DFT results

At the r2SCAN with HSE06 band edges level, a missing W atom (V(W)) in WO₃ (Pbcn) (remark: further charges may be stable) shows a N_unpaired (q = +2) of 0.00, a N_unpaired (q = +1) of 1, a N_unpaired (q = -1) of 1, a N_unpaired (q = -2) of 2 and a N_unpaired (q = -6) of 0.00.